DFT results

[DFT-HSE06] MgZn3Se4 in P-43m, Pt on Mg's site, an ordered alloy: highest stable charge state = 1 e
[DFT-HSE06] ordered Ga0.125Al0.875N in Cm, #8, point defect Ce(Ga), ordered alloy (remark: not checked against measurements): highest stable charge state = 1 e, minimum stable charge q_min = 0.00 e
[r²SCAN with HSE06 band edges] ordered Mg0.5Zn0.5O in Pmc21, #26, point defect Sb(Zn), ordered alloy (remark: a further charge may be stable): highest stable charge state = 3 e, minimum stable charge q_min = 1 e
[DFT-HSE06] zircon-type ZrSiO4, point defect Pb(Zr) (remark: a charge may not be stable; a further charge may be stable): highest stable charge state = 0.00 e
[DD-RSH-CAM] zinc-blende AlP in F-43m, #216, point defect Cu(Al) (remark: a further charge may be stable; this method missed its lab check): highest stable charge state = 0.00 e, minimum stable charge q_min = -2 e
[DD-RSH-CAM] ordered In0.125Al0.875N in Cm, #8, point defect Ce(In), ordered alloy (remark: a charge may not be stable; a further charge may be stable; not checked against measurements): highest stable charge state = 1 e
[r²SCAN with HSE06 band edges] ordered Ga0.875Al0.125As in F-43m, #216, point defect Li(Al), ordered alloy (remark: a further charge may be stable): highest stable charge state = 0.00 e, minimum stable charge q_min = -2 e
[DD-RSH-CAM] ordered In0.25Al0.75P in P-43m, #215, point defect H(P), ordered alloy: highest stable charge state = 2 e
[r²SCAN with HSE06 band edges] MgAl2O4 spinel, point defect Pb(Al) (remark: this method missed its lab check): highest stable charge state = 1 e, minimum stable charge q_min = -1 e
[r²SCAN with HSE06 band edges] ScAl7N8 in Cm, Bi on Sc's site, an ordered alloy: highest stable charge state = 2 e
[DFT-HSE06] Y3Al5O12 garnet, point defect Sr(Al), substitutional site 16a, coordination number 6 with O ligands, mean bond length at the site 1.92 Å (remark: not checked against measurements): highest stable charge state = 1 e, minimum stable charge q_min = -1 e
[DD-RSH-CAM] rhombohedral Bi2Te3, point defect Ca(Bi) (remark: this method missed its lab check): highest stable charge state = 0.00 e, minimum stable charge q_min = -1 e